Crystal, Case, Method, Remark, Formation energy (charge 0) [eV], Formation energy (charge -2) [eV]
interstitial O2 molecule in amorphous In-Ga-Zn oxide (In:Ga:Zn = 3:1:2), "at a site beside a void where it rests at charge 0 as a triplet O2 molecule, with O bonded to Zn at 2.45 Å, and O bonded to no metal, Fermi level at the conduction band minimum, against O2 gas", r²SCAN, "a learned potential made the glass; not checked against measurements, and a related check on crystals missed; without dispersion; one site in one model", 0.75, 0.59